Simulation summary

gaseous YCl2(OtBu)⁺, doublet, cation of: (tert-butoxo)dichloroyttrium; ωB97X-D3(BJ); Hirshfeld charge of the yttrium atom: 1.01 e; per-atom Cl Hirshfeld charge: -0.22 e; q_Hirshfeld(OtBu): 0.43 e; Hirshfeld spin population ρ_spin(Y): 0.02; Hirshfeld spin density on each chlorine atom: 0.01; Hirshfeld spin population of the tert-butoxy group: 0.97